1. polar o-phase (Pca21) HfO₂ (001) film with 12 layers of metal ions and vacuum on both sides, polar along c, F⁻ addition (positive face) paired with O-to-F exchange (negative face), 1 of each per cell, in-plane area 26 Å²: r2SCAN+rVV10 (remark: not checked against measurements) surface stress along the cell's 5.01 Å edge (positive if tensile) 2.19 N/m, surface stress perpendicular to the cell's 5.01 Å edge (positive if tensile) -0.34 N/m, magnitude of the shear surface stress along the cell's 5.01 Å edge 2.58 N/m